r2SCAN meta-GGA run on GeSi2C2Sn (space group I-4m2) (remark: doubtful: it includes the strain energy of another functional's geometry) finished: formation energy = 0.4 eV/atom